Crystal, Symmetry, Theory, Result
K2NdO15P5, Cc, r2SCAN meta-GGA, K 3p orbital occupancy per atom 6.0; K 3p-band center vs. VBM (occupied states) -10.81 eV; Nd 5d orbital occupancy per atom 1.1; Nd 5d-band center vs. VBM (occupied states) -3.65 eV; P 3p orbital occupancy per atom 1.1; P 3p-band center vs. VBM (occupied states) -5.56 eV
K3ErY2O6, C2/m, r2SCAN meta-GGA, m_h* (∥ a) 1.7 m_e; hole effective mass along b 1.8 m_e; effective mass of holes along c* 7.0 m_e
Ni4Si4Zr3, Immm, r2SCAN meta-GGA, average partial charge on zirconium by Bader partitioning 1.59 e; average partial charge on nickel by Bader partitioning -0.59 e; average partial charge on silicon by Bader partitioning -0.61 e
LaScY3, C2/c, r2SCAN meta-GGA, average Bader volume per La atom 37.9 Å³; average Bader volume per Y atom 29.5 Å³; average Bader volume per Sc atom 36.5 Å³